First-principles data

Formula & Space group & Theory & Remark & Result & experiment \\
\hline
CdCN$_3$H$_6$I$_3$ & Cc & r²SCAN and r²SCAN+rVV10 & - & ε$_∞$ 3.37; lattice contribution to the static dielectric constant 2.98; refractive index n 1.84; n$_{max}$ − n$_{min}$ 0.092; reflectivity below the band gap 0.087; electronic polarizability volume 27.4 Å³ per formula unit & - \\
Cs$_3$SbO$_3$ & P2$_1$3 & HSE06 & - & ε$_∞$ 3.16; refractive index n 1.78; n$_{max}$ − n$_{min}$ 0.000; reflectivity below the band gap 0.078; electronic polarizability volume 18.7 Å³ per formula unit & - \\
NbNaO$_2$F$_2$ & P2$_1$/c & HSE06 & - & ε$_∞$ 3.05; refractive index n 1.75; n$_{max}$ − n$_{min}$ 0.259; reflectivity below the band gap 0.074; electronic polarizability volume 7.72 Å³ per formula unit & - \\
In$_2$Ba$_3$O$_5$F$_2$ & I4/mmm & r2SCAN & - & ε$_∞$ 3.59; lattice contribution to the static dielectric constant 18.9; refractive index n 1.89; n$_{max}$ − n$_{min}$ 0.089; reflectivity below the band gap 0.095; electronic polarizability volume 22.2 Å³ per formula unit & - \\
NbLa$_3$O$_7$ & C222$_1$ & r2SCAN & has imaginary modes & ε$_∞$ 4.59; refractive index n 2.14; n$_{max}$ − n$_{min}$ 0.019; reflectivity below the band gap 0.132; electronic polarizability volume 21.9 Å³ per formula unit; wavenumber of the highest-lying longitudinal polar phonon 785 cm⁻¹ & - \\
BaMoP$_2$O$_8$ & P$\bar{1}$ & r²SCAN+U and HSE06 & - & ε$_∞$ 3.11; lattice contribution to the static dielectric constant 7.85; refractive index n 1.76; n$_{max}$ − n$_{min}$ 0.081; reflectivity below the band gap 0.076; electronic polarizability volume 16.8 Å³ per formula unit & - \\
TiMgSiO$_5$ & Cc & r2SCAN & - & ε$_∞$ 3.90; lattice contribution to the static dielectric constant 36.0; refractive index n 1.97; n$_{max}$ − n$_{min}$ 0.182; reflectivity below the band gap 0.107; electronic polarizability volume 10.4 Å³ per formula unit & - \\
ScNiON & P4/mmm & r²SCAN and PBEsol+U & - & ε$_∞$ 8.99; lattice contribution to the static dielectric constant 17.6; refractive index n 3.00; n$_{max}$ − n$_{min}$ 0.371; reflectivity below the band gap 0.250; electronic polarizability volume 7.09 Å³ per formula unit & - \\
Hg2BeTe3 & Cmc21 & r²SCAN and r²SCAN+rVV10 & - & ε$_∞$ 10.2; lattice contribution to the static dielectric constant 5.63; refractive index n 3.20; n$_{max}$ − n$_{min}$ 0.088; reflectivity below the band gap 0.274; electronic polarizability volume 32.3 Å³ per formula unit & - \\
IrMgSr$_2$O$_6$ & Fm$\bar{3}$m & HSE06 & - & ε$_∞$ 5.20; refractive index n 2.28; n$_{max}$ − n$_{min}$ 0.000; reflectivity below the band gap 0.152; electronic polarizability volume 17.1 Å³ per formula unit & - \\
V$_2$O$_5$ & C2/m & r²SCAN and r²SCAN+rVV10 & - & ε$_∞$ 5.29; lattice contribution to the static dielectric constant 12.2; refractive index n 2.30; n$_{max}$ − n$_{min}$ 0.485; reflectivity below the band gap 0.155; electronic polarizability volume 12.1 Å³ per formula unit & V2O5 (Pmmn): electronic permittivity = 4, refractive index = 2.42 \\
Ba3Ti3O6(BO3)2 & P-62m & HSE06 & - & ε$_∞$ 4.21; refractive index n 2.05; n$_{max}$ − n$_{min}$ 0.147; reflectivity below the band gap 0.119; electronic polarizability volume 31.6 Å³ per formula unit & - \\
Sn$_2$MnLa$_6$S$_{14}$ & P3 & HSE06 & - & ε$_∞$ 6.27; refractive index n 2.50; n$_{max}$ − n$_{min}$ 0.010; reflectivity below the band gap 0.184; electronic polarizability volume 85.6 Å³ per formula unit & - \\
Y$_2$GeRuO$_8$ & C2 & r²SCAN and HSE06 & - & ε$_∞$ 4.80; lattice contribution to the static dielectric constant 31.3; refractive index n 2.19; n$_{max}$ − n$_{min}$ 0.153; reflectivity below the band gap 0.139; electronic polarizability volume 18.9 Å³ per formula unit & - \\
Ca3Cu2O5 & Immm & HSE06 & - & ε$_∞$ 4.43; refractive index n 2.10; n$_{max}$ − n$_{min}$ 0.351; reflectivity below the band gap 0.126; electronic polarizability volume 15.4 Å³ per formula unit & - \\
mullite-type Mn$_2$LaO$_5$ & - & HSE06 & - & ε$_∞$ 5.24; refractive index n 2.29; n$_{max}$ − n$_{min}$ 0.299; reflectivity below the band gap 0.154; electronic polarizability volume 13.5 Å³ per formula unit & - \\
La$_2$BaF$_8$ & C2/m & r2SCAN & - & ε$_∞$ 2.50; lattice contribution to the static dielectric constant 17.7; refractive index n 1.58; n$_{max}$ − n$_{min}$ 0.039; reflectivity below the band gap 0.051; electronic polarizability volume 14.0 Å³ per formula unit & - \\
Bi$_2$SmO$_4$I & P4/mmm & HSE06 & - & ε$_∞$ 5.72; refractive index n 2.39; n$_{max}$ − n$_{min}$ 0.200; reflectivity below the band gap 0.168; electronic polarizability volume 22.1 Å³ per formula unit & - \\
Ca$_3$NF$_3$ & Pm$\bar{3}$m & HSE06 & - & ε$_∞$ 2.93; refractive index n 1.71; n$_{max}$ − n$_{min}$ 0.000; reflectivity below the band gap 0.069; electronic polarizability volume 10.2 Å³ per formula unit & - \\
NdSF & P4/nmm & r2SCAN & - & ε$_∞$ 5.34; lattice contribution to the static dielectric constant 9.58; refractive index n 2.31; n$_{max}$ − n$_{min}$ 0.270; reflectivity below the band gap 0.157; electronic polarizability volume 7.62 Å³ per formula unit & refractive index = 2.04 (tetragonal, PbFCl type, least principal value, immersion) \\
dugganite-type Pb$_3$Mn$_3$TeO$_{14}$P$_2$ & - & r²SCAN+U and HSE06 & - & ε$_∞$ 3.49; refractive index n 1.87; n$_{max}$ − n$_{min}$ 0.006; reflectivity below the band gap 0.092; electronic polarizability volume 36.5 Å³ per formula unit; wavenumber of the highest-lying longitudinal polar phonon 1100 cm⁻¹ & - \\
α-SrCN$_2$ & - & r2SCAN & - & ε$_∞$ 3.04; lattice contribution to the static dielectric constant 4.34; refractive index n 1.74; n$_{max}$ − n$_{min}$ 0.298; reflectivity below the band gap 0.073; electronic polarizability volume 6.44 Å³ per formula unit & - \\
Ga$_2$ZnSe$_2$S$_2$ & P1 & HSE06 & - & ε$_∞$ 5.84; refractive index n 2.42; n$_{max}$ − n$_{min}$ 0.046; reflectivity below the band gap 0.172; electronic polarizability volume 23.3 Å³ per formula unit & - \\
HgMgSe$_2$ & Pmn2$_1$ & HSE06 & - & ε$_∞$ 6.25; refractive index n 2.50; n$_{max}$ − n$_{min}$ 0.084; reflectivity below the band gap 0.184; electronic polarizability volume 16.7 Å³ per formula unit & - \\
NbSmO$_4$ & C2/c & HSE06 & - & ε$_∞$ 4.22; refractive index n 2.06; n$_{max}$ − n$_{min}$ 0.098; reflectivity below the band gap 0.119; electronic polarizability volume 9.60 Å³ per formula unit & - \\
TiNiCa$_2$O$_6$ & R$\bar{3}$ & r²SCAN+U & - & ε$_∞$ 9.22; lattice contribution to the static dielectric constant 39.9; refractive index n 3.04; n$_{max}$ − n$_{min}$ 0.008; reflectivity below the band gap 0.255; electronic polarizability volume 18.4 Å³ per formula unit & - \\
NiLa$_2$Ba$_2$Te$_2$O$_{12}$ & R$\bar{3}$ & HSE06 & - & ε$_∞$ 3.96; refractive index n 1.99; n$_{max}$ − n$_{min}$ 0.076; reflectivity below the band gap 0.110; electronic polarizability volume 30.8 Å³ per formula unit & - \\
Ca$_3$Se$_2$S & Immm & HSE06 & - & ε$_∞$ 4.82; refractive index n 2.20; n$_{max}$ − n$_{min}$ 0.002; reflectivity below the band gap 0.140; electronic polarizability volume 19.9 Å³ per formula unit & - \\
chopinite Mg3(PO4)2 & P21/c & HSE06 & - & ε$_∞$ 2.50; refractive index n 1.58; n$_{max}$ − n$_{min}$ 0.036; reflectivity below the band gap 0.051; electronic polarizability volume 11.3 Å³ per formula unit & refractive index = 1.54 (farringtonite, at 589 nm, least principal value) \\
monoclinic CrKF$_3$ & - & r²SCAN+U and HSE06 & - & ε$_∞$ 2.27; lattice contribution to the static dielectric constant 4.69; refractive index n 1.51; n$_{max}$ − n$_{min}$ 0.044; reflectivity below the band gap 0.041; electronic polarizability volume 5.16 Å³ per formula unit & - \\
Zn$_4$CdO$_5$ & I$\bar{4}$m2 & r2SCAN & - & ε$_∞$ 5.18; lattice contribution to the static dielectric constant 5.14; refractive index n 2.28; n$_{max}$ − n$_{min}$ 0.014; reflectivity below the band gap 0.152; electronic polarizability volume 17.5 Å³ per formula unit & - \\
Mg$_3$Cs$_4$F$_{10}$ & Cmce & r2SCAN & - & ε$_∞$ 2.19; lattice contribution to the static dielectric constant 5.24; refractive index n 1.48; n$_{max}$ − n$_{min}$ 0.010; reflectivity below the band gap 0.037; electronic polarizability volume 20.6 Å³ per formula unit & - \\